When BaCeTcN₄ [P2₁/m] is calculated with r2SCAN meta-GGA, the energy separation to the next valence band of the same spin is 1.97 eV.
When SrGd2Al2O7 [I4/mmm] is calculated with r2SCAN meta-GGA, the energy separation to the next valence band of the same spin is 0.00 eV.
When Na₃AuIn₃O₈ [C2/m] is calculated with r2SCAN meta-GGA, the energy separation to the next valence band of the same spin is 0.99 eV.
We ran r2SCAN meta-GGA on Ca₅Co₂N₆ [C2/c] and found that its energy separation to the next valence band of the same spin is 0.00 eV.
When Gd₂ZnPo₂O₆(SO₄)₂ [P-1] is calculated with r2SCAN meta-GGA, the energy separation to the next valence band of the same spin is 0.62 eV.
When Li₂UV₂S₆ [C2/m] is calculated with r2SCAN meta-GGA, the energy separation to the next valence band of the same spin is 0.18 eV.
When Mn₂FeReO₆ [P2₁/c] is calculated with r²SCAN+U, the energy separation to the next valence band of the same spin is 0.41 eV.
We ran r²SCAN+U on MnWO4 [Cmcm] and found that its energy separation to the next valence band of the same spin is 0.00 eV.